| Crystal | Space group | System | Method | Quadrupole coupling eQVzz/h of ¹⁷O [MHz] | Net spin on the atom (in its Voronoi cell) [electrons] |
|---|---|---|---|---|---|
| monoclinic hafnium oxide | No. 14 | pair made of a Sn atom occupying a Hf lattice site and a Ti atom occupying a Hf lattice site (Sn_{Hf}–Ti_{Hf}), charge -1, spin 1/2, about C1 symmetry, nucleus: O with 1 Hf at 2.01 Å, 1 Sn at 2.02 Å and 1 Ti at 2.06 Å, 2.06 Å from the atom with the most spin | r²SCAN on HSE06 geometries | -2.76 | -0.002 |
| theta-alumina | - | pair made of a N atom occupying an O lattice site and an Al monovacancy (N_{O}–V_{Al}), charge -3, spin 1/2, on the Al site with 4 O at a mean 1.77 Å and the O site with 3 Al at a mean 1.83 Å, about Cs symmetry, nucleus: O with 4 Al at 1.80 to 2.03 Å, 2.46 Å from the atom with the most spin, mean of 2 alike | r²SCAN on HSE06 geometries | 1.11 | 0.030 |